First-principles data

When the (010) surface of Ba2SrO3 in Immm is calculated with DFT-r2SCAN, the surface energy is 0.46 J/m². When Co3SnGe2 in Pnma is calculated with DFT-r2SCAN, the shear modulus is 79 GPa and the Young's modulus is 196 GPa. When B2OS2 in P-3m1, No. 164 is calculated with r2SCAN+D4, the net moment is 0.00 μB per atom. We ran r2SCAN+U on α-CrLi3F6 and found that its density is 3.14 g/cm³ and its energy above competing phases is -13 meV/atom. When Sc2N in R-3m is calculated with DFT-r2SCAN, the density is 3.60 g/cm³, the energy above competing phases is 49 meV/atom, the cohesive energy is 5.70 eV/atom and the states at Fermi level is 0.74 per eV per atom. We ran r2SCAN+rVV10 on CaBi2 in Cmmm and found that its energy of formation is -0.62 eV per atom. We ran DFT-HSE06 on ScC2O4N2H4F in P4/n, No. 85 and found that its static permittivity is 5.6. We ran DFT-r2SCAN on the (101) surface of Tm2BiO2 in I4/mmm and found that its surface energy is 0.93 J/m². We ran AMSET (on HSE06's bands) on SnCd4Ge2SiAs8 in P1, No. 1 and found that its mobility of electrons in the photodiode is 6244.9 cm²/(V s) and its mobility of holes in the photodiode is 516.2 cm²/(V s). When GaFe5Ca3As6 in P1, No. 1 is calculated with DFT-r2SCAN, the bulk modulus is 61 GPa. In the lab, As2Se3 (amorphous) shows a bulk modulus of 14.37 GPa (298 K, adiabatic). When α-arsenic triselenide is calculated with r2SCAN+rVV10, the bulk modulus is 21 GPa. We ran DFT-r2SCAN on BaCa2Ge3O9 in P-1 and found that its net moment is 0.00 μB per atom.